{"formula": "the reaction Ru(Me-amd)* → Ru(CH3NC(CH3)NCH2)* + H* on Ru(10-15)", "case": "Me-amd: N,N'-dimethylacetamidinate", "xc": "optB88-vdW//rev-vdW-DF2", "remark": "this method puts whole depositions too far uphill", "reaction energy at infinite separation of the adsorbed species [eV]": -0.25}
{"formula": "elementary step H2O* → OH* + H* on CH2CHCH2-covered Mo(110) with 2.7 preadsorbed CH2CHCH2 per nm²", "case": "1.12 nm² cell", "xc": "RPBE//rev-vdW-DF2", "remark": "not checked against measurements", "reaction energy at infinite separation of the adsorbed species [eV]": -1.17}